First-principles data

MoW₈ (I4/mmm, no. 139) was studied in r2SCAN-L, where its density of states within about 0.4 eV of the Fermi level equals 0.502 states/eV per atom. The (001) surface of Ga₂NbV₂ (C2/m, no. 12) (4.8 Å film) was studied in hybrid DFT (HSE06), where its density of states within about 0.2 eV of the Fermi level equals 0.396 states/eV per atom, its spin polarisation near the Fermi level equals 1.41 % and its largest spin moment on one atom equals 2.412 μB. A Bi atom occupying a Ga lattice site in MAX-phase CGaTa₂ (1 in 8) was studied in PET-MAD-S 1.6 (machine-learned potential), where its substitution energy equals 1.85 eV. ordered Pd₂NiSi₂.₅Ge₁.₅ (Cm, no. 8) was studied in hybrid DFT (HSE06) (remark: doubtful: it includes the strain energy of another functional's geometry), where its formation energy equals -0.33 eV/atom. Within hybrid DFT (HSE06), N₃WY (Ama2, no. 40) is found to have a theoretical smallest direct gap of 2.740 eV. Within DFT-PBEsol, a neutral H interstitial in TiIrGe (Pnma) (24-atom cell, from the pure elements) is found to have a formation energy of 0.06 eV. Within AM05, the (10-10) surface of GaMg₂ (R32, no. 155) (4.6 Å film) (remark: doubtful) is found to have a density of states within about 0.2 eV of the Fermi level of 0.470 states/eV per atom. ordered Cd₀.₆Hg₀.₄S₀.₆Se₀.₄ (C2, no. 5) was studied in PET-MAD-S 1.6 (machine-learned potential), where its volume equals 27.0 Å³/atom. ZrTaC2 (Pmmn) was studied in DFT (r2SCAN), where its theoretical band gap equals 0.00 eV. The (110) surface of Al₂Co₃Cu (P4mm, no. 99) (5.9 Å film) was studied in DFT (r2SCAN), where its work function equals 4.61 eV. The (100) surface of Li3NbO4 (I4/mmm) (4.1 Å film) was studied in optB88-vdW, where its ionization potential equals 6.28 eV. Within r2SCAN+rVV10, the (010) surface of Ca3Zn2Si4 (C2/m) (6.1 Å film) is found to have a theoretical band gap of 0.00 eV. Ca₃PtZn₃ (P-1, no. 2) was studied in DFT (r2SCAN), where its lattice constant a equals 4.233 Å, its lattice constant b equals 5.776 Å and its lattice constant c equals 14.64 Å. Au₃Pd₈ (C2/m, no. 12) was studied in MACE-MPA-0 (machine-learned potential) (remark: without LO-TO splitting), where its highest zone-center phonon equals 174 cm-1. Within SG4, spinel cadmium indate (Fd-3m, no. 227) is found to have a theoretical widest gap near the Fermi level of 0.968 eV and a theoretical gap between filled and empty levels of 0.968 eV. Within DFT (LDA), the (100) surface of Ba₂CuN₂ (I4/mmm, no. 139) (8.0 Å film) is found to have a work function of 2.15 eV. The (10-10) surface of CrIr2 (P-62m) (6.2 Å film) was studied in DFT (r2SCAN), where its density of states within about 0.2 eV of the Fermi level equals 0.978 states/eV per atom, its spin polarisation near the Fermi level equals 39.83 % and its largest spin moment on one atom equals 3.168 μB. The (11-20) surface of AlBiS₂ (R-3m, no. 166) (10.5 Å film) was studied in DFT (r2SCAN), where its mean distance to the nearest neighbour equals 2.420 Å, its distance between the film's outermost nuclei equals 9.213 Å and its shortest distance between two atoms equals 2.240 Å. Within DFT-PBEsol, FeNi7 (I4/mmm) (remark: doubtful: the average over energy may be far from the value at the Fermi level itself, and can even change the other way) is found to have a spin polarisation near the Fermi level of -58.21 %. InMg₄Ti (Amm2, no. 38) was studied in DFT (r2SCAN), where its density of states within about 0.4 eV of the Fermi level equals 0.594 states/eV per atom, its spin polarisation near the Fermi level equals 11.95 %, its largest spin moment on one atom equals 1.436 μB and its energy of mixing from Ti5In and Mg5In in the Amm2 structure equals 89.11 meV/atom. Within WC, the (110) surface of ordered Sr₀.₅Ca₁.₅Ge (Pmc2₁, no. 26) (8.5 Å film) is found to have an electron affinity of 1.19 eV. The (110) surface of GaInLaY (P4mm, no. 99) (5.2 Å film) was studied in DFT (LDA), where its density of states within about 0.2 eV of the Fermi level equals 0.945 states/eV per atom. Within DFT (r2SCAN), the (100) surface of Sr3AsBi (Pmmn) (4.8 Å film) is found to have a surface energy of 0.64 J/m2. Within hybrid DFT (HSE06), a nanosheet of I₆Li₂Te is found to have an ionization potential of 6.89 eV. Bi substituting for Sn in VSnS2Se2 (P-3m1) (1 in 4) was studied in DFT (LDA), where its density of states within about 0.4 eV of the Fermi level equals 0.504 states/eV per atom, its spin polarisation near the Fermi level equals 45.69 %, its net spin moment of the cell equals 3.719 μB and its largest spin moment on one atom equals 0.994 μB. LuPbPd (P-62m, no. 189) was studied in hybrid DFT (HSE06), where its density of states within about 0.4 eV of the Fermi level equals 0.314 states/eV per atom. Within DFT (LDA), Au4Ag2Sn3 (C2/m) (remark: doubtful: it includes the strain energy of another functional's geometry) is found to have a formation energy of -0.05 eV/atom. A neutral F interstitial in ordered Cs₁.₅Rb₀.₅KBi (P3m1, no. 156) (32-atom cell, from the pure elements) was studied in PET-MAD-S 1.6 (machine-learned potential), where its formation energy equals -5.12 eV. The (100) surface of Ge₂SiSn₃ (I-4m2, no. 119) (8.6 Å film, hydrogen-capped) was studied in PBEsol+D3 (remark: doubtful: it includes the strain energy of another functional's geometry), where its surface energy relative to the bulk and H2 molecules equals 0.481 J/m². Within r2SCAN+D3(BJ), a nanosheet of aluminum monoselenide (AlSe) (P6₃mc, no. 186) (4 layers) is found to have a cleavage energy of 0.25 J/m2. Within r2SCAN+rVV10, the (100) surface of InTi₃ (Pmmn, no. 59) (11.8 Å film) (remark: doubtful: it includes the strain energy of another functional's geometry) is found to have a surface energy of 1.99 J/m2. CoRh₄V₄ (I4/mmm, no. 139) was studied in optB88-vdW (remark: doubtful: it includes the strain energy of another functional's geometry), where its formation energy equals -0.29 eV/atom.